Calculated properties

PBEsol gives AgRu3NbTi in Amm2, #38 a Debye temperature ΘD from the average sound velocity of 376.6 K. PBEsol gives CuAl2Ta in P4/mmm, #123 a Debye temperature ΘD from the average sound velocity of 448.9 K. PBEsol predicts that Zn4BeSeTe4 in Imm2, #44 has a Debye temperature ΘD from the average sound velocity of 248.4 K. SOGGA gives Y2Se3 in R-3c, #167 a Debye temperature ΘD from the average sound velocity of 216.1 K. PBEsol predicts that Ga2In3N5 in Imm2, #44 has a Debye temperature ΘD from the average sound velocity of 445.8 K. r2SCAN predicts that TaW3 in P4/mmm, #123 has a Debye temperature ΘD from the average sound velocity of 343.1 K. PBEsol gives SrCdSn2O6 in R3 a Debye temperature ΘD from the average sound velocity of 452.8 K. PBEsol predicts that Cd3BeSe4 in I-42m, #121 has a Debye temperature ΘD from the average sound velocity of 223.6 K. PBEsol predicts that Ga3AlZn4Sc2 in C222, #21 has a Debye temperature ΘD from the average sound velocity of 365.1 K. PBEsol gives Ti5Mo3 in Cmmm a Debye temperature ΘD from the average sound velocity of 320.1 K. PBEsol gives MoCu2Al in P4/mmm a Debye temperature ΘD from the average sound velocity of 461.0 K. PBEsol predicts that CdPbMgO2ICl in Cm, #8 has a Debye temperature ΘD from the average sound velocity of 187.4 K. HSE06 predicts that TiPtCu in P-6m2 has a Debye temperature ΘD from the average sound velocity of 224.2 K. PBEsol gives Ru2GeGa in P4/mmm a Debye temperature ΘD from the average sound velocity of 396.4 K. HSE06 predicts that InCr2 in I4/mmm, #139 has a Debye temperature ΘD from the average sound velocity of 493.9 K. PBEsol predicts that In2KCsCl6 in R3, #146 has a Debye temperature ΘD from the average sound velocity of 136.7 K.